Q: What does r2SCAN give for KBiHf₂O₆ [Pmm2, orthorhombic]?
A: The theoretical band gap is 3.83 eV.

Task: estimate the rigid-ion Morse (force field) result for TiSiO₄ (titanium orthosilicate) [F4̄3m, cubic] (applied [110]–[001] shear of +1.2%) (remark: without LO-TO splitting).
Answer: top optical phonon 1058 cm⁻¹

Q: What does PBE give for a two-dimensional crystal of AgInI₂ (uniaxial strain ε_xx = -0.8%, x ∥ shortest lattice vector)?
A: The energy relative to the unstrained cell is 0.183 meV/atom and the uniaxial stress, positive in tension is -0.095 N/m.

Q: What does PBE give for InHgO [P4/mmm, tetragonal]?
A: The volume is 20.4 Å³ per atom.

Task: estimate the PBE result for SnSi2O6 [C2] (+2% uniaxial strain along [100]).
Answer: theoretical smallest direct gap 3.787 eV

Q: What does r2SCAN give for CoSn [Pm-3m]?
A: The density of states within about 0.2 eV of the Fermi level is 0.298 states/eV per atom, the mean Fermi velocity is 6.421 10⁵ m/s, the spin polarisation near the Fermi level is 40.29 %, the shear modulus (Hill average) is 15.90 GPa, the Young's modulus (Hill average) is 45.90 GPa and the elastic constant C11 is 210.8 GPa.

Task: estimate the PBE result for Co2WMoO8 [P2] (-3.6% uniaxial strain along [100], other dimensions held).
Answer: largest spin moment on one atom 2.522 μB, energy relative to the unstrained cell 10.47 meV/atom and uniaxial stress, positive in tension -8.181 GPa

Q: What does PBEsol give for MgAl₄GeN₆ [Cm, monoclinic]?
A: The volume is 10.9 Å³ per atom.

Q: What does PBE give for Cr₃Ni₉Ga₄ [Pm3̄m, cubic]?
A: The volume is 12.0 Å³ per atom.

Task: estimate the PBEsol result for RbCeOSe [Pmm2].
Answer: lowest optical phonon at the zone centre (negative if imaginary) 51.44 cm⁻¹

Q: What does PBE give for Ru (ruthenium metal) [Fm3̄m, cubic]?
A: The elastic constant C44 is 240.8 GPa, the Poisson's ratio (Hill average) is 0.252, the longitudinal speed of sound in a polycrystal is 6.741 km/s, the transverse speed of sound in a polycrystal is 3.879 km/s and the elastic Debye temperature is 534.3 K.
In the lab, Ru (P63/mmc) shows a longitudinal speed of sound of 6530 m/s, or 6.53 km/s. In the lab, Ru (hcp, P63/mmc) shows a Poisson's ratio of 0.25 and a transverse speed of sound of 3740 m/s, or 3.74 km/s. In the lab, Ru (hexagonal, P63/mmc) shows a Debye temperature of 600 K (approximate).

Task: estimate the revPBE+D3(BJ) result for ordered SnS₁.₅Se₀.₅ [P3m1, trigonal].
Answer: theoretical band gap 0.68 eV

Q: What does PBEsol give for Zr₄WC₅ [R3̄m, rhombohedral] (under biaxial strain of +2% in the (0001) plane, other dimensions fixed)?
A: The theoretical band gap is 0.00 eV.

Q: What does PBEsol give for Ni2PAs [Amm2] (-1.5% biaxial strain in the (001) plane)?
A: The lattice constant a is 4.835 Å, the lattice constant b is 3.442 Å, the lattice constant c is 18.53 Å, the density is 7.215 g/cm³, the mean distance to the nearest neighbour is 2.317 Å and the shortest distance from P to its first shell of neighbours is 2.264 Å.

Q: What does r2SCAN give for Mo2TiN3 [P-6m2]?
A: The volume is 10.0 Å³ per atom.

Q: What does MACE-MPA-0 (machine-learned potential) give for Na3LiCl4 [P-43m]?
A: The energy of formation is -1.86 eV per atom.